Crystal & Symmetry & System & Theory & Remark & Equilibrium activation energy of diffusion as an interstitial, from its most stable site (Ru-rich) [eV] & Equilibrium activation energy of diffusion as an interstitial, from its most stable site (Si-rich) [eV] \\
\hline
RuSi & Pm-3m, no. 221 & Rh solute, element-rich limits at μ_i = μ_i(pure element) or where a vacancy formation energy reaches zero, other compounds neglected & optB86b-vdW on r2SCAN geometries & not checked against measurements & 7.40 & 8.00 \\